Computed values

| Formula | Space group | Case | Method | Remark | Result |
|---|---|---|---|---|---|
| PtAgCu2 | R-3m | +0.8% uniaxial strain along [0001] | EAM (force field) | - | energy relative to the unstrained cell 0.471 meV/atom; uniaxial stress, positive in tension 1.364 GPa |
| 4H-tin disulfide | - | (0001) biaxial strain, ε = +1.6% | PBE+D3(BJ) | - | energy relative to the unstrained cell 5.114 meV/atom; mean in-plane stress, positive in tension 2.205 GPa |
| Si2GeSn | P-4m2 | -3% [001] uniaxial strain, lateral dimensions fixed | r2SCAN meta-GGA | - | energy relative to the unstrained cell 8.707 meV/atom; uniaxial stress, positive in tension -3.841 GPa |
| SnCdSb2 | R3m | +0.75% [1-100] uniaxial strain | MACE-MPA-0 (machine-learned potential) | - | energy relative to the unstrained cell 0.164 meV/atom; uniaxial stress, positive in tension 0.199 GPa |
| wurtzite aluminum arsenide | P6_3mc | (0001) biaxial strain, ε = +3% | GFN1-xTB (tight binding) | - | energy relative to the unstrained cell 15.74 meV/atom; mean in-plane stress, positive in tension 3.663 GPa |
| alumotantite (aluminum tantalate) | - | (001) biaxial strain, ε = -1% | PET-MAD-S 1.6 (machine-learned potential) | - | energy relative to the unstrained cell 2.790 meV/atom; mean in-plane stress, positive in tension -4.504 GPa |
| Ta2NbN3 | Pmc21 | +1.5% biaxial strain in the (100) plane | PET-OMat-S (machine-learned potential) | - | energy relative to the unstrained cell 9.890 meV/atom; mean in-plane stress, positive in tension 8.931 GPa |
| GeBiSbS4 | - | sheet, +2% uniaxial strain in its plane, at right angles to a shortest lattice vector | rev-vdW-DF2 | - | energy relative to the unstrained cell 1.758 meV/atom; uniaxial stress, positive in tension 1.521 N/m |
| PtPdSe4 | P21/c | +3% biaxial strain in the (001) plane, other dimensions held | rev-vdW-DF2 | doubtful | energy relative to the unstrained cell 22.49 meV/atom |
| AlInCu2O4 | C2/m | -1% [100] uniaxial strain | DFT (PBEsol) | - | energy relative to the unstrained cell 1.243 meV/atom |
| GeBiInTe4 | - | 2D sheet, uniaxial Δa/a_0 = +1.2%, with a the shortest lattice vector | MS2 | - | energy relative to the unstrained cell 0.635 meV/atom; uniaxial stress, positive in tension 0.847 N/m |
| L12 NiAu3 | Pm-3m | -1.5% uniaxial strain along [110] | MACE-MPA-0 (machine-learned potential) | - | energy relative to the unstrained cell 1.295 meV/atom; uniaxial stress, positive in tension -1.772 GPa |